Computed values

Ni2Ge3O8 in C2/m, no. 12 by HSE06 => optical dielectric constant 3.77, optical index n 1.94, linear birefringence 0.080, sub-bandgap reflectance 0.103, electronic polarizability volume 15.2 Å³ per formula unit